Computed values

Ba3Sb2O8 (space group R-3m), +1.2% biaxial strain in the (0001) plane / DFT-r2SCAN / E(ε) − E(0): 1.606 meV/atom / average in-plane stress (tensile positive): 1.194 GPa
rhombohedral Ti3Te2Se (space group R32, No. 155) / optB88-vdW / Hill shear modulus: 62.37 GPa / Young's modulus E in the Hill approximation: 153.7 GPa / elastic modulus C11: 144.9 GPa / elastic modulus C12: 53.78 GPa / elastic modulus C13: 67.28 GPa / elastic modulus C33: 212.9 GPa